Computed values

Within r²SCAN, 3R-AgAlO₂(011̄5) surface (terminated by a half layer of Ag over O, from the bulk band edges) is found to have an ionization potential of 4.68 eV. A neutral vacant Co site (Va(Co)) in FeCo₃ (P4/mmm) (at (0, 0, 0.38), Wyckoff 2g, in the Co-rich regime) was studied in r²SCAN, where its formation energy equals 1.62 eV.